Relaxed structures from a DFT study of Ni(CH2CHCH2)Cp adsorbed on Ni/Si-terminated NiSi(111) precovered with 2.6 N(CH3)2 per nm²

They can include metastable forms and reference structures, such as a clean host or a free molecule. Learned potentials proposed many of the starting structures, and made any amorphous part.

A slab (C14H28N3Ni43Si48), relaxed in rev-vdW-DF2 with the first 51 atoms held:
136
Lattice="12.2077 0 0 -3.6401 9.4845 0 0 0 30" pbc="T T F"
Si 10.925 0.632 6
Si 5.643 3.794 6
Si 0.36 6.955 6
Ni 10.224 2.833 6.214
Ni 4.942 5.995 6.214
Ni -0.341 9.156 6.214
Si 5.426 0.475 6.349
Si 0.144 3.637 6.349
Si 7.069 6.798 6.349
Si 1.746 1.488 6.425
Si 8.671 4.65 6.425
Si 3.389 7.811 6.425
Ni 3.874 2.291 6.56
Ni -1.409 5.453 6.56
Ni 5.516 8.614 6.56
Si 8.455 1.331 6.774
Si 3.172 4.492 6.774
Si -2.11 7.654 6.774
Ni 6.365 2.25 7.511
Ni 1.083 5.412 7.511
Ni 8.008 8.573 7.511
Ni -0.119 1.743 7.78
Ni 6.806 4.905 7.78
Ni 1.523 8.066 7.78
Si 9.998 2.662 8.517
Si 4.716 5.824 8.517
Si -0.567 8.985 8.517
Ni 2.372 1.702 8.731
Ni 9.297 4.863 8.731
Ni 4.015 8.025 8.731
Si 6.102 0.357 8.942
Si 4.499 2.505 8.866
Si 0.82 3.518 8.942
Si -0.783 5.667 8.866
Si 7.745 6.68 8.942
Si 6.142 8.828 8.866
Ni 8.229 1.16 9.077
Ni 2.947 4.321 9.077
Ni -2.336 7.483 9.077
Si 0.603 0.2 9.291
Si 7.528 3.361 9.291
Si 2.246 6.522 9.291
Ni 10.721 1.119 10.028
Ni 5.438 4.28 10.028
Ni 0.156 7.441 10.028
Ni 4.236 0.612 10.296
Ni -1.046 3.773 10.296
Ni 5.879 6.934 10.296
Si 2.147 1.531 11.033
Si 9.072 4.692 11.033
Si 3.789 7.854 11.033
Ni 8.367 6.903 11.242
Ni 6.695 0.563 11.255
Ni 1.432 3.742 11.297
Si 8.858 1.346 11.419
Si 5.14 2.391 11.442
Si -0.119 5.55 11.415
Si -1.694 7.712 11.431
Si 6.822 8.713 11.449
Ni 7.315 3.161 11.54
Si 3.592 4.516 11.461
Ni 2.048 6.31 11.536
Ni 0.412 0.015 11.59
Si 6.625 5.385 11.746
Si -0.324 2.219 11.758
Si 1.298 8.529 11.787
Ni 9.767 3.135 12.594
Ni 4.483 6.272 12.715
Ni -0.832 9.483 12.726
Ni -2 5.73 12.823
Ni 4.924 8.926 12.815
Ni 3.305 2.656 12.916
Si 6.542 0.277 13.628
Ni 5.785 2.512 13.594
Ni 0.505 5.598 13.596
Si 8.193 6.611 13.616
Ni 7.41 8.85 13.637
Si 1.232 3.357 13.659
Si 2.541 6.513 13.831
Ni -0.574 1.884 13.915
Si 7.861 3.203 13.879
Ni 6.483 5.024 13.898
Si -1.001 7.377 13.907
Si 0.893 0.194 14.021
Si 9.48 1.187 13.997
Ni 1.101 8.241 13.987
Si -1.148 4.131 14.308
Si 4.321 4.287 14.267
Si 5.84 7.319 14.291
Si 4.229 1.024 14.36
Ni -1.236 8.857 15.511
H 8.701 4.857 15.908
H 1.658 1.921 15.966
N -1.541 4.086 16.01
N 4.139 4.43 16.013
N 5.632 7.553 16.008
H 3.526 7.718 16.002
H 2.046 4.625 16.09
H -1.467 6.382 16.171
C 4.293 1.24 16.288
H 6.231 4.346 16.328
H 4.367 2.333 16.399
H 7.701 7.404 16.404
H 1.13 6.908 16.536
H 5.227 0.774 16.639
C 1.817 1.076 16.64
H 0.402 3.496 16.57
C 9.346 4.278 16.584
C 4.395 8.026 16.601
H 4.378 9.136 16.676
H 8.848 3.309 16.797
C 2.908 4.579 16.766
C -1.098 7.202 16.797
C 5.3 4.498 16.896
C 6.783 7.789 16.868
C 3.101 0.69 16.98
C -0.573 3.692 17.024
H 6.932 8.871 17.06
C 0.31 7.165 17.203
H 0.968 0.791 17.266
H 2.914 5.511 17.362
H 5.36 5.479 17.396
H -0.9 2.767 17.538
H 2.766 3.736 17.472
H 9.434 4.834 17.535
H 4.276 7.62 17.623
H 5.241 3.717 17.68
H -0.457 4.493 17.777
H 6.643 7.285 17.843
H 3.256 0.069 17.863
C -1.842 7.498 18.015
H 9.281 7.551 18.091
C 0.392 7.463 18.546
H 1.306 7.541 19.135
C -0.944 7.666 19.051
H -1.196 7.908 20.083

A slab (C6H18N3Ni42Si48), relaxed in rev-vdW-DF2 with the first 51 atoms held:
117
Lattice="12.2077 0 0 -3.6401 9.4845 0 0 0 30" pbc="T T F"
Si 10.925 0.632 6
Si 5.643 3.794 6
Si 0.36 6.955 6
Ni 10.224 2.833 6.214
Ni 4.942 5.995 6.214
Ni -0.341 9.156 6.214
Si 5.426 0.475 6.349
Si 0.144 3.637 6.349
Si 7.069 6.798 6.349
Si 1.746 1.488 6.425
Si 8.671 4.65 6.425
Si 3.389 7.811 6.425
Ni 3.874 2.291 6.56
Ni -1.409 5.453 6.56
Ni 5.516 8.614 6.56
Si 8.455 1.331 6.774
Si 3.172 4.492 6.774
Si -2.11 7.654 6.774
Ni 6.365 2.25 7.511
Ni 1.083 5.412 7.511
Ni 8.008 8.573 7.511
Ni -0.119 1.743 7.78
Ni 6.806 4.905 7.78
Ni 1.523 8.066 7.78
Si 9.998 2.662 8.517
Si 4.716 5.824 8.517
Si -0.567 8.985 8.517
Ni 2.372 1.702 8.731
Ni 9.297 4.863 8.731
Ni 4.015 8.025 8.731
Si 6.102 0.357 8.942
Si 4.499 2.505 8.866
Si 0.82 3.518 8.942
Si -0.783 5.667 8.866
Si 7.745 6.68 8.942
Si 6.142 8.828 8.866
Ni 8.229 1.16 9.077
Ni 2.947 4.321 9.077
Ni -2.336 7.483 9.077
Si 0.603 0.2 9.291
Si 7.528 3.361 9.291
Si 2.246 6.522 9.291
Ni 10.721 1.119 10.028
Ni 5.438 4.28 10.028
Ni 0.156 7.441 10.028
Ni 4.236 0.612 10.296
Ni -1.046 3.773 10.296
Ni 5.879 6.934 10.296
Si 2.147 1.531 11.033
Si 9.072 4.692 11.033
Si 3.789 7.854 11.033
Ni 6.711 0.555 11.243
Ni 1.433 3.732 11.24
Ni 8.351 6.89 11.24
Si 8.858 1.353 11.425
Si 3.586 4.522 11.442
Si -1.709 7.668 11.412
Si 5.15 2.378 11.475
Si -0.115 5.541 11.487
Ni 2.038 6.312 11.545
Si 6.805 8.706 11.454
Ni 0.381 0.012 11.57
Ni 7.315 3.164 11.565
Si -0.308 2.223 11.754
Si 6.599 5.378 11.764
Si 1.309 8.538 11.805
Ni -0.804 9.475 12.54
Ni 9.783 3.142 12.582
Ni 4.431 6.261 12.762
Ni 4.918 8.941 12.832
Ni 3.274 2.664 12.888
Ni -2.011 5.779 12.854
Si 6.541 0.258 13.639
Si 1.23 3.484 13.615
Si 8.137 6.578 13.605
Ni 7.386 8.843 13.644
Ni 5.771 2.491 13.658
Ni 0.423 5.723 13.714
Si 2.485 6.588 13.841
Si 0.938 0.065 13.928
Ni -0.492 1.867 13.922
Si 7.877 3.217 13.944
Ni 6.431 4.994 13.918
Si 9.515 1.219 14
Si -1.112 7.575 14.006
Ni 1.046 8.289 14.018
Si 4.171 0.995 14.233
Si -1.156 4.121 14.32
Si 4.258 4.24 14.264
Si 5.814 7.31 14.304
H 1.816 4.1 16.022
N -1.522 4.163 16.02
N 3.92 4.284 15.988
H 9.695 6.022 15.973
N 5.603 7.423 16.031
H 3.511 7.139 16.109
H -0.471 2.377 16.424
H 5.966 4.602 16.424
H 7.678 7.547 16.406
C 2.696 3.834 16.625
C 9.934 5.215 16.68
C 4.315 7.649 16.66
H 4.06 8.729 16.708
H 2.687 2.736 16.793
C -1.116 3.109 16.936
C 5.049 4.243 16.913
C 6.721 7.724 16.915
H 8.982 4.827 17.092
H 6.706 8.784 17.24
H 10.214 2.561 17.334
H 5.237 3.212 17.275
H -1.689 5.649 17.514
H 2.582 4.328 17.607
H 4.322 7.253 17.691
H -0.559 3.534 17.794
H 4.849 4.885 17.79
H 6.674 7.087 17.817
